Simulation summary

Compound & Space group & System & Theory & Remark & Result \\
\hline
RuTi & Pm-3m & dissolved La, rich limits set by the pure elements or spontaneous vacancies, ignoring other compounds & RPBE on r2SCAN geometries & the same calculation in r2SCAN missed its lab check; this route is in doubt & equilibrium activation energy of diffusion by Ti vacancies, from its most stable site (Ru-rich) 3.91 eV; equilibrium activation energy of diffusion by Ti vacancies, from its most stable site (Ti-rich) 5.40 eV \\
titanium nitride TiN & Fm-3m, no. 225 & Sb solute, rich limits set by the pure elements or spontaneous vacancies, ignoring other compounds & PBEsol on r2SCAN geometries & the same calculation in r2SCAN missed its lab check & equilibrium activation energy of diffusion by Ti vacancies, from its most stable site (Ti-rich) 6.01 eV; equilibrium activation energy of diffusion by N vacancies, from its most stable site (Ti-rich) 3.98 eV; equilibrium activation energy of diffusion by Ti vacancies, from its most stable site (N-rich) 3.47 eV; equilibrium activation energy of diffusion by N vacancies, from its most stable site (N-rich) 11.60 eV \\
TiB2 & P6/mmm & dissolved Fe, rich limits set by the pure elements or spontaneous vacancies, ignoring other compounds & optB86b-vdW on r2SCAN geometries & the same calculation in r2SCAN missed its lab check; may not be converged with the cell's size; this route is in doubt & equilibrium activation energy of diffusion by Ti vacancies, from its most stable site (Ti-rich) 10.89 eV; equilibrium activation energy of diffusion by Ti vacancies, from its most stable site (B-rich) 7.02 eV \\
titanium silicide Ti$_5$Si$_3$ & P6$_3$/mcm, no. 193 & Hf solute, rich limits set by the pure elements or spontaneous vacancies, ignoring other compounds & optB86b-vdW on r2SCAN geometries & the same calculation in r2SCAN missed its lab check; this route is in doubt & equilibrium activation energy of diffusion by Ti vacancies, from its most stable site (Ti-rich) 5.58 eV; equilibrium activation energy of diffusion by Ti vacancies, from its most stable site (Si-rich) 4.34 eV \\
titanium nitride Ti$_2$N & P4$_2$/mnm, no. 136 & Hf solute, rich limits set by the pure elements or spontaneous vacancies, ignoring other compounds & optB86b-vdW on r2SCAN geometries & the same calculation in r2SCAN missed its lab check & equilibrium activation energy of diffusion by Ti vacancies, from its most stable site (Ti-rich) 6.08 eV; equilibrium activation energy of diffusion by Ti vacancies, from its most stable site (N-rich) 3.91 eV \\
titanium silicide TiSi$_2$ & Cmcm, no. 63 & Ir solute, rich limits set by the pure elements or spontaneous vacancies, ignoring other compounds & optB86b-vdW on r2SCAN geometries & the same calculation in r2SCAN missed its lab check & equilibrium activation energy of diffusion by Ti vacancies, from its most stable site (Ti-rich) 10.24 eV; equilibrium activation energy of diffusion by Si vacancies, from its most stable site (Ti-rich) 1.32 eV; equilibrium activation energy of diffusion by Ti vacancies, from its most stable site (Si-rich) 6.00 eV; equilibrium activation energy of diffusion by Si vacancies, from its most stable site (Si-rich) 2.16 eV \\
titanium silicide TiSi & Pnma, no. 62 & Ag solute, rich limits set by the pure elements or spontaneous vacancies, ignoring other compounds & optB86b-vdW on r2SCAN geometries & the same calculation in r2SCAN missed its lab check & equilibrium activation energy of diffusion by Ti vacancies, from its most stable site (Ti-rich) 8.51 eV; equilibrium activation energy of diffusion by Ti vacancies, from its most stable site (Si-rich) 4.51 eV \\